DFT results

DFT (r2SCAN) gives rhombohedral Cu2PdNiSc4 (No. 166) a volume-normalized absorption cross section of a small nanosphere in water (400–700 nm) of 26 μm²/μm³ and a volume-normalized absorption cross section of a small nanosphere in water (700–1350 nm) of 9.4 μm²/μm³.